Simulation summary

| Formula | Space group | Theory | Result |
|---|---|---|---|
| CsFeAsF6 | C2 | r2SCAN+U | saturation magnetization 0.27 T |
| La11Mg9Co4 | Cmmm | r²SCAN | saturation magnetization 0.059 T; spin polarization at the Fermi level 8 % |